Simulation summary

Calculations on the SnS-type SnGeSSe monolayer with an upper Ge–S sublayer and a lower Sn–Se sublayer (diagonal polar distortion, relaxed lattice parameters) with r2SCAN+rVV10 (remark: not checked against measurements) yield an energy relative to the polar form of 92.48 meV per 4-atom cell.